Calculated properties

zinc blende gallium(III) arsenide (space group F$\bar{4}$3m, No. 216), (110)-oriented surface, 10.2 Å film
functional: PET-OMAD-S (machine-learned potential)
surface energy γ: 0.64 J/m2
measured: surface energy 0.86 J/m² (zinc-blende, (110) face)

L12-ordered Fe$_{3}$Pt, (111)-oriented surface, 8.6 Å film
functional: GGA-PBE
surface energy γ: 1.90 J/m2

ordered PtGe$_{0.5}$Si$_{0.5}$ (space group Pmn2$_{1}$, No. 31), (100)-oriented surface, 9.1 Å film
functional: PET-OMat-S (machine-learned potential)
surface energy γ: 1.18 J/m2

Ta$_{2}$WMo$_{2}$ (space group Fmmm, No. 69), (010)-oriented surface, 4.6 Å film
functional: GGA-PBEsol
surface energy γ: 2.98 J/m2

TiVC$_{2}$ (space group R$\bar{3}$m, No. 166), (11$\bar{2}$0)-oriented surface, 4.5 Å film
functional: GGA-PBE
surface energy γ: 3.41 J/m2

copper(II) oxide (space group P6$_{3}$mc, No. 186), (10$\bar{1}$0)-oriented surface, 8.1 Å film
functional: LDA
surface energy γ: 0.76 J/m2

B32 LiCd, (111)-oriented surface, 11.6 Å film
functional: GGA-PBE
surface energy γ: 0.60 J/m2

hexagonal cadmium telluride, (10$\bar{1}$0)-oriented surface, 4.0 Å film
functional: LDA
remark: doubtful: it includes the strain energy of another functional's geometry
surface energy γ: 0.29 J/m2